Q: What does RPA@PBEsol on r2SCAN+rVV10 geometries give for ML SnTe (structure type: SnS) (at +2% strain along the zigzag axis with the other axis held, uniform polarization reversal at fixed lattice) (remark: not checked against measurements; rough at this method's coarser settings; not at this method's own saddle)?
A: The polarization switching barrier is 7.17 meV per 4-atom cell.

Task: estimate the r2SCAN+rVV10 result for single-layer SnS-type Sn2STe with upper Sn/S and lower Sn/Te atoms (homogeneous switching at fixed cell) (remark: not checked against measurements; the gap closes away from the polar form, so it's sensitive to the k-mesh).
Answer: polarization switching barrier 183.79 meV per 4-atom cell